{"compound": "monoclinic CuGaW2O8", "space_group": "P2, No. 3", "method": "RPBE", "enthalpy of formation [eV per atom]": -1.7}
{"compound": "tetragonal SrZnOsO4", "space_group": "I4mm, No. 107", "system": "at 1.5 GPa", "method": "PET-OMat-S (machine-learned potential)", "V/N [Å³/atom]": 13}
{"compound": "ScInN2", "space_group": "P4/mmm", "method": "revPBE", "calculated direct gap Eg,dir [eV]": 0.976}
{"compound": "tetragonal SrHfZn2", "space_group": "P4/mmm, No. 123", "system": "+2% uniaxial strain along [001]", "method": "SevenNet-0 (machine-learned potential)", "elastic strain energy [meV atom⁻¹]": 1.065, "uniaxial normal stress (compression negative) [GPa]": 0.746}
{"compound": "L10 NiFe", "method": "CHGNet 0.3.0 (machine-learned potential)", "remark": "without LO-TO splitting", "maximum zone-center phonon frequency (no LO-TO splitting) [cm^-1]": 155}
{"compound": "tetragonal PdPt2Ni3Si6", "space_group": "P4mm, No. 99", "method": "WC", "N(E) within ~0.4 eV of EF [states/eV per atom]": 0.269}
{"compound": "tetragonal In2AlSb3", "space_group": "I-4m2, No. 119", "method": "LDA", "remark": "doubtful: the gap is so narrow that the bands may be crossed or inverted", "calculated direct gap Eg,dir [eV]": 0.045}
{"compound": "tetragonal Na2ZnHgBr6", "space_group": "P4/mmm, No. 123", "system": "at 4.5 GPa", "method": "PBEsol", "V/N [Å³/atom]": 27}
{"compound": "monoclinic ordered Mg0.75Zn0.25O", "space_group": "C2/m, No. 12", "system": "-1.2% biaxial strain in the (001) plane", "method": "rigid-ion Morse (force field)", "elastic strain energy [meV atom⁻¹]": 3.021, "average in-plane stress (σxx + σyy)/2 (tensile > 0) [GPa]": -4.386}
{"compound": "Si2GeO6", "space_group": "C2", "system": "+1.5% biaxial strain in the (001) plane", "method": "HSE06@PBE", "calculated bandgap [eV]": 6.4}
{"compound": "B3 magnesium oxide", "experiment": "MgO (magnesia, Fm-3m): density = 3.58 g/cm³", "method": "PBE", "mass per unit volume [g/cm^3]": 2.737, "nearest-neighbor distance averaged over all atoms [Å]": 1.995, "length of lattice vector a [Å]": 4.607, "d_min(Mg–any atom) [Å]": 1.995}
{"compound": "orthorhombic Ag4CuNiSb2", "space_group": "Pmm2, No. 25", "method": "PW91", "remark": "doubtful: it includes the strain energy of another functional's geometry", "enthalpy of formation [eV per atom]": 0.1}
{"compound": "hexagonal NaCa4AsO3", "space_group": "P-6m2, No. 187", "method": "MACE-MPA-0 (machine-learned potential)", "enthalpy of formation [eV per atom]": -1.9}
{"compound": "ordered WS1.5Se0.5", "system": "atomically thin sheet", "method": "PET-MAD-S 1.6 (machine-learned potential)", "enthalpy of formation [eV per atom]": -0.8}
{"compound": "rock-salt InN", "space_group": "Fm-3m", "experiment": "InN (wurtzite, P63mc): Debye temperature = 660 K (calorimetric, calorimetry)", "method": "GFN1-xTB (tight binding)", "Debye temperature from elastic constants [K]": 427.6}
{"compound": "tetragonal MnFeNi2", "space_group": "I-4m2, No. 119", "system": "+3.6% biaxial strain in the (001) plane", "method": "CHGNet 0.3.0 (machine-learned potential)", "remark": "not the ground state; doubtful: it relaxed to a cell whose proportions differ from the given one's by over 8%", "V/N [Å³/atom]": 11}